First-principles data

At the HSE12s level, the (100) surface of Sc5AsSe5 [C2/m] (11.4 Å film) (remark: doubtful: it includes the strain energy of another functional's geometry) shows a surface energy of 1.34 J/m2.
At the rVV10 level, Zr2TaSe6 [C2/m] shows a volume of 25.4 Å³/atom.
According to PET-OMAD-S (machine-learned potential), a neutral titanium monovacancy in CaTiIr2Ge [I-4m2] (supercell size: 25 atoms, reference: pure elements) has a defect formation energy of 2.54 eV.
According to PBEsol+DMFT, Mn substituting for Co (site 1 of 2) in Ru7Co3 [P-6m2] (11.1% Mn) has a largest lasting moment of a d shell in the paramagnet of 1.224 μB and a largest instantaneous moment of a d shell of 2.473 μB.
According to r2SCAN, a gallium atom occupying a zinc lattice site in Ag3ZnIn3 [P63/mmc] (1/4 substitution) has a density of states within about 0.4 eV of the Fermi level of 0.320 states/eV per atom.
According to HSE12s, the (101) surface of Sr2Ag [I4/mcm] (10.5 Å film) has a density of states within about 0.2 eV of the Fermi level of 0.801 states/eV per atom.
At the HSE06 level, a (100)-oriented surface of CrB-type LaGa (8.9 Å thick layer) shows a density of states within about 0.2 eV of the Fermi level of 0.722 states/eV per atom.
At the r2SCAN level, neutral carbon at an interstitial site in La2AuGa7 [P-4m2] (30 atoms per supercell) shows a density of states within about 0.4 eV of the Fermi level of 0.281 states/eV per atom.
At the r2SCAN+D3(BJ)-ATM level, a (10-10)-oriented surface of LiSnS2 [R-3m] (6.5 Å thick layer) shows a work function of 4.62 eV.
According to PBEsol, a neutral lead monovacancy (site 5 of 5) in Pb5SnS5Se [Pm] (24 atoms per supercell) has a computed gap between filled and empty levels of 0.000 eV.
At the DD-RSH-CAM level, a neutral rubidium monovacancy (site 1 of 3) in Rb3BiF6 [R3] (30 atoms per supercell) shows a computed gap between filled and empty levels of 4.727 eV, a net spin moment of the cell of 1 μB and a largest spin moment on one atom of 0.220 μB.
According to r2SCAN, a (100)-oriented surface of PtNi3 [I4/mmm] (9.0 Å thick layer) has a work function of 5.08 eV.
According to PET-OMat-S (machine-learned potential), a copper atom occupying a cobalt lattice site (next to 8 Co and 4 Nb) in TaNbCo5Ni [P4/mmm] (1/20 substitution) has a substitution energy of 0.40 eV.
At the HSE06 level, a (11-20)-oriented surface of NaLiBe2P2 [P-3m1] (9.1 Å thick layer) shows an ionization energy of 5.02 eV.
At the LDA level, a sodium atom occupying a lithium lattice site in LiO8 [P-1] (1/4 substitution) shows a density of states within about 0.4 eV of the Fermi level of 0.263 states/eV per atom.
At the PBEsol level, a (010)-oriented surface of V2Ti2O7 [P-1] (5.0 Å thick layer) shows a largest spin moment on one atom of 1.320 μB.
According to r2SCAN+rVV10+SOC, a bromine atom occupying a sulfur lattice site (next to 1 Cd and 3 Hg) in MgCdHg6S8 [P-42m] (1/16 substitution) (remark: doubtful: it includes the strain energy of another functional's geometry) has a substitution energy of 0.13 eV.
According to HSE06, a fluorine atom occupying an oxygen lattice site (site 7 of 8) in LaCuW2O8 [P-1] (1/16 substitution) has a computed widest gap near the Fermi level of 1.675 eV, a computed gap between filled and empty levels of 1.675 eV, a net spin moment of the cell of 1 μB and a largest spin moment on one atom of 0.426 μB.
According to r2SCAN, Sr4ScTi3O12 [Im-3m] has a density of states within about 0.4 eV of the Fermi level of 0.353 states/eV per atom.
According to SG4, AgCd2AlO4 [I-42m] has a computed band gap of 0.00 eV.
According to r2SCAN, a (11-20)-oriented surface of Co3PtPd [R3m] (5.3 Å thick layer) has a computed band gap of 0.00 eV.
At the HSE06 level, a (10-11)-oriented surface of La4ZnAl2 [R-3m] (8.9 Å thick layer) shows a computed band gap of 0.00 eV.
At the AM05 level, Pt4Au5 [I4/mmm] shows a density of states within about 0.2 eV of the Fermi level of 0.769 states/eV per atom.
At the PBEsol level, an indium atom occupying a gallium lattice site (site 1 of 3) in Mg2PdGa8 [Cmmm] (1/24 substitution) shows a substitution energy of 0.12 eV.